{"compound": "amorphous oxide of Ga and Zn in the atomic ratio 1:1", "system": "Zn atom (bonded to 4 O at 1.93 to 2.09 Å), defect-free, quenched sample 5", "method": "LAK on r²SCAN geometries", "remark": "such values missed their lab check; a learned potential made the glass", "⁶⁷Zn quadrupole coupling constant (C_Q) [MHz]": 21.9}
{"compound": "amorphous Ga-Zn oxide (Ga:Zn = 1:5)", "system": "Zn atom (bonded to 3 O; to 4 O without the defect; 1.79 Å from the defect) at an O vacancy (charge +2; the missing O was bonded to 1 Ga and 2 Zn; nearest metals Zn at 1.8 Å, Zn at 1.8 Å, Ga at 2.9 Å, Zn at 3.1 Å and Zn at 3.5 Å)", "method": "HSE06 on r²SCAN geometries", "remark": "such values missed their lab check; a learned potential made the glass", "⁶⁷Zn quadrupole coupling constant (C_Q) [MHz]": 58.0}
{"compound": "amorphous oxide of Ga and Zn in the atomic ratio 1:2", "system": "Zn atom (bonded to 4 O; 3.26 Å from the defect) at interstitial H (charge -1; as H on metal; nearest metals Zn at 1.6 Å, Zn at 1.7 Å, Zn at 2.3 Å, Zn at 2.5 Å and Ga at 2.9 Å)", "method": "LAK on r²SCAN geometries", "remark": "such values missed their lab check; a learned potential made the glass; usually not the lowest form at this charge", "⁶⁷Zn quadrupole coupling constant (C_Q) [MHz]": 19.7}
{"compound": "amorphous In-Ga-Zn-O (In:Ga:Zn = 1:3:6)", "system": "Zn atom (bonded to 3 O and 1 H; to 5 O without the defect; 1.70 Å from the defect) at interstitial H (charge -1; as H on metal; nearest metals Zn at 1.7 Å, Zn at 1.7 Å, Ga at 2.9 Å, Zn at 3.1 Å and Ga at 3.4 Å)", "method": "HSE06 on r²SCAN geometries", "remark": "such values missed their lab check; a learned potential made the glass; usually not the lowest form at this charge", "⁶⁷Zn quadrupole coupling constant (C_Q) [MHz]": -22.7}